{"compound": "cubic GaAs", "system": "complex formed by a gallium vacancy and substitutional silicon on the arsenic site, charge -1, spin 1/2, about Cs symmetry, nucleus: As with 3 Ga at 2.42 to 2.46 Å, 3.74 Å from the atom with the most spin, mean of 2 alike", "method": "r2SCAN on HSE06 geometries", "remark": "this charge is never the stable one; the isotropic part lacks core polarization; in a test radical the isotropic part was over 25% off the all-electron value", "isotropic ⁷⁵As hyperfine coupling a [MHz]": 107, "axial ⁷⁵As hyperfine coupling b (A∥ = a + 2b) [MHz]": 10.6}
{"compound": "gas-phase dissociation Mo(CO)5(NMe3) → Mo(CO)5 + NMe3", "method": "PBE0-D3(BJ)//ωB97X-D3(BJ)", "remark": "not checked against measurements", "bond dissociation energy at 0 K [eV]": 1.30}
{"compound": "reaction Ru(C6H6)(chd)* → Ru(cyclo[CH2CHCHCHCHCH])(C6H6)* + H* on Ru(10-15) precovered with 1.2 chd per nm²", "system": "1.69 nm² cell, chd: 1,3-cyclohexadiene", "method": "optB88-vdW//rev-vdW-DF2", "remark": "the same calculation in rev-vdW-DF2 missed its lab check on clean surfaces' barriers; DFT didn't follow the whole path", "energy of the transition state relative to the gas-phase reactant [eV]": -2.71}
{"compound": "a free-standing (001) film of 6 cation layers cut from polar orthorhombic (Pca21) ZrO2", "system": "polar axis c, 1×2 cell, with 2 × (OH⁻ added on the positive face and H⁺ added on the negative face), doped with 2 In for Zr and 1 O vacancy per 53 Å² cell, dopants in the outermost cation layer at the polarization's positive face", "method": "r2SCAN on r2SCAN+rVV10 geometries", "remark": "not checked against measurements; includes a lasting rearrangement of the host; sensitive to the arrangement of H", "change on doping in the vacuum-level step (polarization's positive face minus polarization's negative face) [eV]": 0.72}
{"compound": "Si(111), with one OH on each top Si atom, after replacing 2.6 OH per nm² by F", "system": "1.15 nm² cell", "method": "r2SCAN+rVV10", "remark": "this method missed its lab check on level shifts", "shift of the vacuum level from the unmodified surface (against the potential deep in the slab) [eV]": 0.61}
{"compound": "bare Mo(110)", "system": "F atom (bonded to C; F-C 1.34 Å; one of 3 alike) of intact adsorbed hexafluoroacetylacetone (enol), coverage 0.89 per nm²", "method": "RPBE ΔSCF on r2SCAN+rVV10 geometries", "remark": "not checked against measurements", "core-level F 1s binding-energy shift (relative to F bonded to C in gaseous Hhfac, F-C 1.35 Å, after adding the adsorbate-free surface's work function) [eV]": -2.13}
{"compound": "cubic Sc2O3", "space_group": "Ia-3", "system": "interstitial Ni", "method": "G0W0@r2SCAN + r2SCAN relaxation energies", "remark": "a lower state may be missing; less sure for a partly filled d or f shell; the host's gap may be too narrow; not converged with the cell's size; not checked against measurements", "transition level above valence band (+1/0) [eV]": 3.98}
{"compound": "gallium zinc oxide (amorphous, 2 Ga per 1 Zn)", "system": "O atom (bonded to 1 Ga and 2 Zn; 3.52 Å from the defect) at interstitial H (charge -1; as a hydroxyl; nearest metals Ga at 2.4 Å, Zn at 2.7 Å, Ga at 2.8 Å, Ga at 3.0 Å and Ga at 3.0 Å)", "method": "HSE06 on r2SCAN geometries", "remark": "such values missed their lab check; a learned potential made the glass; metals trap two of the electrons", "quadrupole coupling C_Q of ¹⁷O [MHz]": 4.96}
{"compound": "bare Ge(100), with buckled dimers (p(2×2))", "system": "N atom (bonded to 2 C and Zr, and to Ge of the surface; one of 2 alike) of intact adsorbed ZrCp(NMe2)3, coverage 0.78 per nm²", "method": "r2SCAN on r2SCAN+rVV10 geometries", "Bader charge of N (ground state) [e]": -1.28, "Bader charge of N (with the core hole, counting its charge) [e]": -1.22, "adsorbate's gain of Bader electrons with the core hole (which overstates the charge transfer)": 0.31, "range of the initial-state N 1s shifts over the like atoms (highest less lowest) [eV]": 0.09}
{"compound": "amorphous In-Ga-Zn-O (In:Ga:Zn = 1:1:4)", "system": "O atom (bonded to 1 Ga and 2 Zn at 1.85 to 1.93 Å), defect-free quenched configuration #5", "method": "HSE06 on r2SCAN geometries", "remark": "such values missed their lab check; a learned potential made the glass", "quadrupole coupling C_Q of ¹⁷O [MHz]": 4.34}
{"compound": "a single W adatom on one layer of pseudomorphic Ru on Ir(111)", "method": "transition-state theory on RPBE with r2SCAN+rVV10's prefactor", "remark": "not checked against measurements; the added element's arrangement is assumed", "rate per path of hopping in the easiest direction (25 °C) [s⁻¹]": 160, "rate per path of hopping in the easiest direction (100 °C) [s⁻¹]": 17000, "rate per path of hopping in the easiest direction (250 °C) [s⁻¹]": 3.7e+06, "rate per path of hopping in the easiest direction (400 °C) [s⁻¹]": 7.3e+07}
{"compound": "clean Ti(0001)", "system": "ordered monolayer of the thiol C18H38S (R-SH → RS* + ½ H2, R = octadecyl), 5.39 molecules/nm², 2 per cell", "method": "rev-vdW-DF2", "remark": "not checked against measurements; r2SCAN+rVV10's magnetism here may be an artefact", "work function of the uncoated surface [eV]": 4.56}
{"compound": "elementary step BH2Cl* + * → BH2* + Cl* on Rh(100)", "method": "r2SCAN+rVV10//rev-vdW-DF2", "remark": "the same calculation in rev-vdW-DF2 missed its lab check", "activation barrier from the adsorbed reactant [eV]": 0.01, "energy of the transition state relative to the gas-phase reactant [eV]": -2.53}
{"compound": "indium gallium oxide (amorphous, 2 In per 1 Ga)", "system": "O atom (neighbours In at 2.08 Å (which has 5 O), In at 2.18 Å (6 O), In at 2.18 Å (6 O), In at 2.25 Å (6 O)), quenched structure 4, no defects, broadening of 1 eV, energy axis shifted so the ZnO peak matches experiment", "method": "r2SCAN with half a core hole", "remark": "such values missed their lab check; a learned potential made the glass", "onset of the O K-edge absorption (where the cross-section reaches 0.25 Mb) [eV]": 532.07, "centroid of the O K-edge absorption (over 528 to 548 eV) [eV]": 538.11, "peak energy of the O K-edge absorption (1st of 2 peaks) [eV]": 534.2, "peak energy of the O K-edge absorption (2nd of 2 peaks) [eV]": 537.4}
{"compound": "cubic BN (F-43m) with Ge at 6.25% of the B positions and a dopant density of 5.3 × 10²¹ /cm³", "system": "without spin-orbit coupling, periodic arrangement of neutral dopant atoms, undoped bulk r2SCAN cell dimensions", "method": "HSE06 on r2SCAN geometries", "remark": "not checked against measurements", "number of free electrons per dopant": 1, "calculated band gap of the undoped host [eV]": 5.787}
{"compound": "P replacing Si near the interface of a SiO2 overlayer on Si3N4", "system": "0.9 Å deep in the a-SiO2 layer measured from interface 2, bonded to 1 N and 3 O", "method": "HISS", "remark": "one site in one model; shallow levels aren't counted", "stable charge with the Fermi level at the VBM of amorphous Si3N4 [e]": 1, "stable charge with the Fermi level at the CBM of amorphous Si3N4 [e]": -1}